- trigonal MgB$_{2}$Cl$_{8}$ (P$\bar{3}$m1, trigonal): PBEsol+D3(BJ) (remark: doubtful) hole effective mass (harmonic mean over directions) 2.901 m_0
- wurtzite-derived MgGeN$_{2}$: r2SCAN+D3(BJ) hole effective mass (harmonic mean over directions) 0.599 m_0